First-principles data

NbMoS3Se (#156)
functional: GFN1-xTB (tight binding)
near-Fermi-level density of states (DOS, window half-width ≈ 0.2 eV): 0.785 states/eV per atom

Si5C3 (#6), +2% strain along [100], no Poisson relaxation
functional: PBEsol
near-Fermi-level density of states (DOS, window half-width ≈ 0.2 eV): 0.149 states/eV per atom
E_strain: 4.492 meV atom⁻¹
uniaxial stress (tension positive): 6.044 GPa

Ti3Co3GeSi2 (P-6)
functional: PBE
near-Fermi-level density of states (DOS, window half-width ≈ 0.2 eV): 0.737 states/eV per atom

fluorite-type AuIn2, under biaxial strain of +1% in the (001) plane, other dimensions fixed
functional: LDA
near-Fermi-level density of states (DOS, window half-width ≈ 0.2 eV): 0.345 states/eV per atom
mean carrier speed at the Fermi energy: 11.41 10⁵ m/s

intermetallic TaWMo (#42), uniaxial strain ε = +1.5% along [100]
functional: PBE
near-Fermi-level density of states (DOS, window half-width ≈ 0.2 eV): 0.497 states/eV per atom
mean carrier speed at the Fermi energy: 7.280 10⁵ m/s
E_strain: 3.732 meV atom⁻¹
uniaxial stress (tension positive): 4.784 GPa

Ru3Rh (Pmm2)
functional: PBEsol
near-Fermi-level density of states (DOS, window half-width ≈ 0.2 eV): 0.929 states/eV per atom

fcc Ir (Fm-3m)
functional: LDA
near-Fermi-level density of states (DOS, window half-width ≈ 0.2 eV): 0.943 states/eV per atom
mean carrier speed at the Fermi energy: 7.771 10⁵ m/s

NaCl-type SnSb
functional: PBEsol
remark: doubtful
near-Fermi-level density of states (DOS, window half-width ≈ 0.2 eV): 0.449 states/eV per atom

intermetallic NiMo (#187), in the unit cell of NiFe
functional: WC
near-Fermi-level density of states (DOS, window half-width ≈ 0.2 eV): 0.721 states/eV per atom
mean carrier speed at the Fermi energy: 6.017 10⁵ m/s
highest spin magnetic moment among all atomic sites: 0.000 μ_B

strontium mercury osmium oxide (Sr2HgOsO6) (#225)
functional: SCAN
near-Fermi-level density of states (DOS, window half-width ≈ 0.2 eV): 0.444 states/eV per atom
spin polarization P close to the Fermi level: 100 %
highest spin magnetic moment among all atomic sites: 1.391 μ_B

MoReSTe3 (P3m1), at 2 GPa
functional: r2SCAN+D3(BJ)
near-Fermi-level density of states (DOS, window half-width ≈ 0.2 eV): 0.539 states/eV per atom

ordered Zr0.25Ti0.75Si (#6), -3% strain along [010], no Poisson relaxation
functional: PBE
near-Fermi-level density of states (DOS, window half-width ≈ 0.2 eV): 0.319 states/eV per atom
E_strain: 13.14 meV atom⁻¹
uniaxial stress (tension positive): -8.379 GPa

cubic LaH2
functional: LDA
near-Fermi-level density of states (DOS, window half-width ≈ 0.2 eV): 0.317 states/eV per atom
mean carrier speed at the Fermi energy: 5.078 10⁵ m/s
arithmetic mean of the Voigt and Reuss shear moduli: 32.37 GPa
Hill Young's modulus EH: 84.09 GPa
C11: 94.05 GPa
C12: 57.58 GPa

indium niobium sulfide (InNbS4) (#187), +3% strain along [11-20], no Poisson relaxation
functional: PBE+D3(BJ)
near-Fermi-level density of states (DOS, window half-width ≈ 0.2 eV): 1.079 states/eV per atom
E_strain: 5.457 meV atom⁻¹
uniaxial stress (tension positive): 2.917 GPa

YNi5 (P6/mmm)
functional: PBEsol
near-Fermi-level density of states (DOS, window half-width ≈ 0.2 eV): 0.999 states/eV per atom
spin polarization P close to the Fermi level: -24.73 %
highest spin magnetic moment among all atomic sites: 0.371 μ_B

ordered Ga0.5In0.5As (#12)
functional: PBE
near-Fermi-level density of states (DOS, window half-width ≈ 0.2 eV): 0.609 states/eV per atom
mean carrier speed at the Fermi energy: 6.972 10⁵ m/s